First-principles data

We ran PBEsol+DMFT on a tetragonal CoRuScP2(100) slab (space group I-4m2) (5.7 Å thick film) and found that its largest long-lived d-shell local moment in the paramagnetic state is 0.188 μB, its maximum equal-time d-shell moment is 1.453 μB and its quasiparticle mass enhancement is 1.230.
We ran r2SCAN+rVV10 on a neutral vacant Si site (5-fold site) in tetragonal NiCaSi3 (space group I4mm) (supercell size: 25 atoms, reference: pure elements) and found that its formation energy is 1.28 eV.
We ran GLLB-SC on a two-dimensional structure of monoclinic PtHfS3Se (space group Pm) (2L) and found that its hole effective mass (harmonic mean over directions) is 0.677 m₀.
When a neutral C interstitial in MnFe6CoB4 (space group Cmm2) (36-atom cell, from the pure elements) is calculated with MACE-MPA-0 (machine-learned potential), the formation energy is 2.53 eV.
When Te incorporated on the Cl sublattice (site 1 of 2) in monoclinic AuCs4HCl2 (space group P2/m) (1 of 8 replaced) is calculated with DFT-PBEsol, the substitution energy E_sub is 3.32 eV.
We ran DFT-PBEsol on the (110) surface of HfZrMoZn (space group P4mm) (7.1 Å film) (remark: doubtful) and found that its electronic density of states near the Fermi level (within about 0.2 eV) is 1.005 states/eV per atom.
We ran DFT-r2SCAN on Hf2Pt9Bi (space group P4/mmm) and found that its electronic density of states near the Fermi level (within about 0.4 eV) is 0.404 states/eV per atom.
When Cd incorporated on the Mg sublattice in tetragonal Pd3La2MgAs4 (space group P-4m2) (1 of 4 replaced) is calculated with DFT-PBEsol, the substitution energy E_sub is 0.93 eV.
When tetragonal Pt4NiPd4 (space group I4/mmm) is calculated with DFT-HSE06 (remark: doubtful), the volume is 14.8 Å3/atom.
When Rh incorporated on the Ge sublattice (site 2 of 2) in trigonal Ge3N4 (space group P31c) (1 of 12 replaced) is calculated with DFT-r2SCAN, the net spin magnetisation per cell is 1 μB and the largest on-site spin moment is 0.463 μB.
When orthorhombic AlHgCdAgS4 (space group Ama2) is calculated with r2SCAN+D3(BJ), the hole effective mass (harmonic mean over directions) is 0.434 m₀.
We ran DFT-PBEsol on Zr2Sn (space group I4/mmm) and found that its elastic constant C13 is 82.92 GPa, its elastic constant C33 is 141.2 GPa, its elastic constant C44 is 73.54 GPa and its VRH Poisson's ratio is 0.315.